Calculated properties

quartz (SiO$_{2}$) [P3$_{2}$21, trigonal], complex of O-site F and Si-site Sn (F$_{O}$–Sn$_{Si}$), net spin 0 μB at charge +1 and 1 μB at charge 0, in a metastable form at charge +1 / DFT-HSE06 (remark: it has rearranged away from the named sites; such energies were too low in their lab check) / vertical PL energy, conduction band electron captured by the defect at q = +1 2.01 eV / E$_{opt}$ (vertical), electron photoionization to the conduction band from charge 0 5.87 eV / photon energy of vertical emission on hole capture at charge 0, if radiative 1.95 eV / Franck-Condon photoionization energy for hole release from charge +1 5.81 eV
Co-on-Si substitution at the tetragonal-WSi$_{2}$(110)/3C-SiC(111) coincidence interface, Si-terminated on the SiC side, one solute atom per 0.71 nm², matched at 4:9 surface cells, rotated by 0.2°, SiC strained by -1.7% and -2.5% / DFT-PBEsol (remark: not checked against measurements; an idealized interface, with no sites tried inside the SiC) / energy of the solute at its most stable segregation site minus that on a substitutional site in bulk WSi$_{2}$ -1.48 eV
Ga-site-doped GaP (F-43m) with 7.7×10²⁰ In atoms per cm³ (3.12% of that sublattice), periodic array of neutral dopants, at the undoped r2SCAN lattice, no spin-orbit coupling / TASK on r²SCAN geometries (remark: not checked against measurements) / doped-to-undoped conduction band velocity ratio at the filling level for one electron per dopant, corrected for supercell band folding 0.99 / unfolded conduction band (CB) weight at the Fermi level for an electron density equal to the dopant density 98 % / projection of the conduction band onto In atoms at the Fermi energy for one electron per dopant atom 1.4 % / projection of the pristine host conduction band onto the atom the dopant replaces, at the Fermi energy assuming one electron per dopant 1.9 %
otherwise hydrogen-terminated Si(110) surface, band of the antisymmetric deformation of CH3 bonded to Si (mixed with the antisymmetric deformation of CH3 bonded to Ga; 2 modes per cell) at the reacting site after the step Ga(CH3)3(g) → Ga(CH3)2* + CH3* (at two bonded surface atoms (bare Si and bare Si)), 1.3 nm² cell / rev-vdW-DF2 (remark: the product may have lower forms) / intensity-weighted mean harmonic frequency 1397 cm^-1
a Si vacancy with N in place of C beside it near the interface of SiO2 on the polar faces of 4H-SiC, 3.2 Å into the 4H-SiC from interface 1, the Si face, (0001), of 4H-SiC against SiO2 / DFT-HSE06 (remark: one site in one model; the defect moves or rebonds away from this site; its rebonding leaves an atom further out short of a bond) / net spin magnetic moment in charge state +1 0.00 μ_B
gas-phase dissociative ionization e⁻ + MnEt(CO)5 → MnEt(CO)4 + CO⁺ + 2 e⁻ / B2GP-PLYP-D3(BJ)//ωB97X-D3(BJ) (remark: not checked against measurements) / minimum energy thermochemically required for the reaction at 0 K 15.10 eV
O-precovered Ru(0001) (0.25 ML, hcp sites, 2×2), C atom (in a molecule with no bond to the surface; bonded to 3 H and C) of intact adsorbed SiMe3(OEt), coverage 0.99 per nm² / r²SCAN on r²SCAN+rVV10 geometries / atoms-in-molecules (AIM) charge on C in the ground state 0.02 e / Bader charge of C with the core hole (hole charge included) -1.12 e / ΔN$_{Bader}$ of the adsorbate (core-hole state minus ground state, overestimates charge transfer) 0.34
amorphous Ga-Zn oxide (Ga:Zn = 1:5), O atom (bonded to 4 Zn at 1.87 to 2.27 Å), defect-free, quenched sample 6 / r²SCAN with semicore states (remark: such values missed their lab check; a learned potential made the glass) / NQCC C_Q for ¹⁷O -3.11 MHz
NH$_{2}$-treated Ga dangling bond (N3 back-bonded) near the SiO$_{2}$/Al$_{0.25}$Ga$_{0.75}$N interface on the polar faces, 0.6 Å into the Al0.25Ga0.75N from interface 1, the metal face, (0001), of Al0.25Ga0.75N against SiO2 / DFT-HSE06 (remark: one site in one model; the site was built around H, so may be tight; a lower structure may be missing; its depth differs with its charge; not checked against measurements) / E$_{B}$ vs. free NH$_{2}$ radical, positive if bound, constant charge +1 1.12 eV
inward diffusion of N at the Al-terminated NiAl(100) surface, the most weakly bound atom of an adsorbed layer of 4.5 N atoms/nm² (3 per cell), with the others left on the surface, from its most stable site on the surface to that up to 2.15 Å deep / RPBE + harmonic transition-state theory on rescaled rev-vdW-DF2 geometries and vibrations (remark: not checked against measurements) / common logarithm of the first-order rate constant (s⁻¹) at 200 °C -7.3 / common logarithm of the first-order rate constant (s⁻¹) at 300 °C -3.8 / common logarithm of the first-order rate constant (s⁻¹) at 400 °C -1.3
monoclinic HfO2 [P21/c], Rh on Hf's site, charge -2, spin 1/2, about C1 symmetry, nucleus: O with 2 Hf at 1.98 Å and 1 Rh at 2.20 Å, 2.2 Å from the atom with the most spin / DFT-HSE06 / ¹⁷O A-tensor eigenvalue of smallest magnitude -45.6 MHz / ¹⁷O A-tensor eigenvalue of intermediate magnitude -46.5 MHz / principal component of A(¹⁷O) with the largest absolute value -94.1 MHz / core contribution to the ¹⁷O Fermi contact term 12.7 MHz
amorphous InGaZnO_x (In/Ga/Zn molar ratio 4/1/1), In atom (bonded to 5 O; 3.03 Å from the defect) at interstitial H (charge -1; as a hydroxyl; nearest metals Zn at 2.3 Å, In at 2.6 Å, In at 2.6 Å, Zn at 2.9 Å and In at 3.0 Å) / DFT-r2SCAN (remark: not checked against measurements; a learned potential made the glass; it may ionize in a larger cell; metals trap two of the electrons, and in HSE06 such forms are almost never as stable as charge +1; without the cell's charged background, about 0.2 eV higher per unit of positive charge; with the core hole its sign may differ) / In 1s BE shift (initial state only) vs. mean In BE of the defect-free film -0.08 eV / initial-state ΔBE(In 1s) vs. the same atom without the defect 0.13 eV
initially bare ZrN(100), after adsorbing 1.2 H per nm², reaction 1/2 H2(g) → H(surface), 0.84 nm² cell / RPBE//r²SCAN+rVV10 (remark: not checked against measurements) / ΔE$_{r}$ averaged over coverage from 0 to this value -0.03 eV
alpha-CaF$_{2}$, Ca-site Y (Y$_{Ca}$), net spin 0 μB at charge +1 and 1 μB at charge 0 / DFT-HSE06 (remark: one charge is never the lowest (negative U); such values missed their lab check) / ΔE$_{rel}$ at q = +1, initial geometry q = 0 1.78 eV / mean number of phonons emitted (Huang–Rhys factor) on relaxing in charge state +1 from the charge 0 geometry 41 / effective mode energy in charge state +1, one-dimensional +1/0 configuration coordinate 39 meV / effective mode energy in charge state 0, one-dimensional +1/0 configuration coordinate 37 meV / photoluminescence linewidth at 0 K for recombination of a valence-band hole with the defect in charge state 0 0.68 eV
single Ge atom inserted into the a-Si:H network at 10 at.% H, charge +2, Fermi level at mid-gap, mean over cells' lowest sites / PBEsol on r²SCAN geometries (remark: not checked against measurements; a learned potential made the glass; charge or spin leaves the guest in some cells) / solution energy with bulk germanium as the reference state 0.43 eV / solution energy relative to an isolated Ge atom -3.72 eV
cubic diamond (C), complex of a Ge substitutional and a N substitutional (Ge$_{C}$–N$_{C}$), charge 0, spin 1/2, about Cs symmetry, nucleus: C with 3 C at 1.49 Å, with the most spin / r²SCAN on HSE06 geometries / spin-up minus spin-down electron count in the atom's Voronoi cell 0.574 electrons